We ran WC on Cu₇GeSi in P3m1 and found that its electronic density of states near the Fermi level (within about 0.2 eV) is 0.252 states/eV per atom.
We ran optB88-vdW on Sn₂NbSe₃Te₃ in P3m1 and found that its electronic density of states near the Fermi level (within about 0.2 eV) is 0.655 states/eV per atom.
When SnVS4 in P-6m2 is calculated with LDA, the electronic density of states near the Fermi level (within about 0.2 eV) is 0.630 states/eV per atom and the highest spin moment of any atom is 0.001 μ_B.
When InSe (indium(II) selenide) in P6₃/mmc (with the lattice vectors of InTe) is calculated with PBEsol, the electronic density of states near the Fermi level (within about 0.2 eV) is 0.430 states/eV per atom.
When Ti₂Ru₃RhAl₂ in P4/mmm ((001) plane strained biaxially by +1%) is calculated with PBE, the electronic density of states near the Fermi level (within about 0.2 eV) is 0.365 states/eV per atom, the E(ε) − E(0) is 3.123 meV/atom and the average in-plane stress (σxx + σyy)/2 (tensile > 0) is 4.045 GPa.
When CoNiGe₂Si₂ in R-3m (strained +3.38% in shear between [1-100] and [0001]) is calculated with r2SCAN, the electronic density of states near the Fermi level (within about 0.2 eV) is 0.184 states/eV per atom.
When an isolated sheet of WVS₄ (+0.8% equibiaxial in-plane strain) is calculated with r2SCAN, the electronic density of states near the Fermi level (within about 0.2 eV) is 0.426 states/eV per atom, the E(ε) − E(0) is 1.964 meV/atom and the average in-plane stress (tensile positive) is 1.274 N/m.
When HfNbO₄ in R-3m ((0001) plane strained biaxially by -1%) is calculated with PBEsol, the electronic density of states near the Fermi level (within about 0.2 eV) is 0.903 states/eV per atom, the E(ε) − E(0) is 1.409 meV/atom and the average in-plane stress (σxx + σyy)/2 (tensile > 0) is -2.832 GPa.
When B2 AlRu in Pm-3m is calculated with LDA (VWN), the electronic density of states near the Fermi level (within about 0.2 eV) is 0.793 states/eV per atom and the mean magnitude of the group velocity on the Fermi surface is 5.579 10⁵ m/s.
We ran r2SCAN on MgAuGa in P-62m and found that its electronic density of states near the Fermi level (within about 0.2 eV) is 0.272 states/eV per atom.
We ran PBEsol+SOC on ZrTaSi₂ in Pmmm and found that its electronic density of states near the Fermi level (within about 0.2 eV) is 0.540 states/eV per atom and its mean magnitude of the group velocity on the Fermi surface is 5.458 10⁵ m/s.
We ran WC on VO₂ (vanadium(IV) oxide) in P4₂/mnm (with the lattice vectors of SnO₂) and found that its electronic density of states near the Fermi level (within about 0.2 eV) is 1.051 states/eV per atom, its spin polarization near the Fermi level is 100 % and its highest spin moment of any atom is 1.133 μ_B.
We ran PBE on Ni₂AgSn in F-43m and found that its electronic density of states near the Fermi level (within about 0.2 eV) is 0.632 states/eV per atom, its mean magnitude of the group velocity on the Fermi surface is 5.635 10⁵ m/s, its Drude plasma energy ħω_p averaged over directions is 6.085 eV and its ρ0λ averaged over transport directions is 7.881 10⁻¹⁶ Ω m².
When HfTiV₂Si₄ in Pm is calculated with LAK, the electronic density of states near the Fermi level (within about 0.2 eV) is 0.540 states/eV per atom.
When FeCoNi in Imm2 is calculated with WC, the electronic density of states near the Fermi level (within about 0.2 eV) is 1.084 states/eV per atom, the mean magnitude of the group velocity on the Fermi surface is 2.579 10⁵ m/s, the spin polarization near the Fermi level is -70.64 % and the highest spin moment of any atom is 2.549 μ_B.
We ran PBEsol on AuCu3-type ScIn₃ in Pm-3m ((001) plane strained biaxially by -2%) and found that its electronic density of states near the Fermi level (within about 0.2 eV) is 0.488 states/eV per atom, its mean magnitude of the group velocity on the Fermi surface is 5.808 10⁵ m/s, its E(ε) − E(0) is 7.904 meV/atom and its average in-plane stress (σxx + σyy)/2 (tensile > 0) is -2.538 GPa.
When NbMoO₄ in Cm is calculated with PBE+D3(BJ), the electronic density of states near the Fermi level (within about 0.2 eV) is 0.346 states/eV per atom.
We ran PBEsol on a sheet of IrRuCl6 (+2% uniaxial strain along a shortest lattice vector, other dimensions held) and found that its electronic density of states near the Fermi level (within about 0.2 eV) is 0.885 states/eV per atom, its spin polarization near the Fermi level is -91.97 %, its highest spin moment of any atom is 0.638 μ_B, its E(ε) − E(0) is 0.838 meV/atom and its 2D uniaxial stress σ (positive in tension) is 0.642 N/m.
When NaCl-type thulium monoarsenide is calculated with LDA, the electronic density of states near the Fermi level (within about 0.2 eV) is 5.767 states/eV per atom, the mean magnitude of the group velocity on the Fermi surface is 0.611 10⁵ m/s, the spin polarization near the Fermi level is -93.95 % and the highest spin moment of any atom is 1.566 μ_B.
We ran SCAN on Hf3TiN4 in Pm-3m and found that its electronic density of states near the Fermi level (within about 0.2 eV) is 0.375 states/eV per atom.
We ran PBE on MnFeAs in P-62m ((10-10) plane strained biaxially by +0.75%) (remark: doubtful) and found that its electronic density of states near the Fermi level (within about 0.2 eV) is 0.451 states/eV per atom and its spin polarization near the Fermi level is -25.63 %.
We ran RPBE on LaAs (lanthanum monoarsenide) in Fm-3m (with the lattice vectors of LaP) (remark: doubtful) and found that its electronic density of states near the Fermi level (within about 0.2 eV) is 0.095 states/eV per atom.
When hcp yttrium in P6₃/mmc (pressure: 8 GPa) is calculated with PBE, the electronic density of states near the Fermi level (within about 0.2 eV) is 1.811 states/eV per atom, the mean magnitude of the group velocity on the Fermi surface is 2.686 10⁵ m/s, the Drude plasma energy ħω_p averaged over directions is 4.678 eV, the ab-plane unscreened plasma frequency is 4.003 eV, the intraband plasma frequency ωp (E ∥ c) is 5.798 eV and the ρ0λ averaged over transport directions is 8.549 10⁻¹⁶ Ω m².
We ran r2SCAN on Mn₂RuCoGe₂ in P-6m2 and found that its electronic density of states near the Fermi level (within about 0.2 eV) is 0.559 states/eV per atom, its spin polarization near the Fermi level is 3.54 % and its highest spin moment of any atom is 3.419 μ_B.